Calculated properties

r2SCAN+rVV10 gives tetrakis(dimethylamido)hafnium adsorbed on a full inhibitor layer of dichlorodimethylsilane (bound by SiMe2Cl2 + H* → SiC2H6Cl* + HCl; 3.3 per nm²), less one molecule per cell, on amorphous HfO2 with 6.7 OH per nm² (1.19 nm² cell) (remark: one patch of a glass that a learned potential made) a d_min(H_mol–H_surf) of 2.10 Å, a z-position of the precursor Hf relative to the top heavy atom of the undisturbed layer of 1.8 Å and a net Bader charge of the adsorbed molecule of 0.01 e.